Computed values

| compound | space group | case | method | remark | result |
|---|---|---|---|---|---|
| Fe2PtPdNi8 | P4/mmm | neutral missing palladium atom, supercell of 48 atoms | DFT (PBEsol) | - | DOS near EF (about ±0.4 eV) 1.054 states/eV per atom; spin polarization ratio near the Fermi energy -47.31 %; total spin moment ms of the cell 45.16 Bohr magnetons; largest on-site spin moment 2.878 Bohr magnetons |
| PtGaS | P2_1 | - | r2SCAN+SOC | - | directionally averaged hole effective mass (harmonic mean) 0.289 m_e |
| Sc3AlN4 | P2/m | neutral N vacancy (site 6 of 6), 32-atom cell | DFT (PBEsol) | doubtful | theoretical largest Eg near the Fermi energy 0.251 eV |
| chalcopyrite CdGeAs2 | I-42d | Cr substituting for Ge, 1 in 8 | PBEsol+DMFT | - | maximum long-time d-shell magnetic moment in the paramagnetic phase 2.728 Bohr magnetons; largest instantaneous d-electron local moment 3.110 Bohr magnetons |
| HCoOCl | P63mc | (11-20) surface, 6.6 Å film | DFT (PBEsol) | - | surface formation energy 0.2 J/m^2 |
| Sr5AgZn4 | P4/mmm | (101) facet, 14.9 Å thick | DFT (PBEsol) | - | mean nearest-neighbour distance 3.135 Å; film thickness (nucleus to nucleus) 13.94 Å; minimum distance between any two atoms 2.594 Å |
| Be2Zn3Se5 | R3m | (11-20) facet, 3.8 Å thick | vdW-DF2 | - | conduction band minimum below the vacuum level 3.7 eV |
| IrZn8 | - | (100)-oriented film, roughly 8 Å in thickness, corresponding to a {110} face of the cubic parent | DFT (PBEsol) | - | a 3.719 Å; lattice constant b 8.134 Å; mean nearest-neighbour distance 2.594 Å; geometric thickness (center to center of the outermost atoms) 6.828 Å |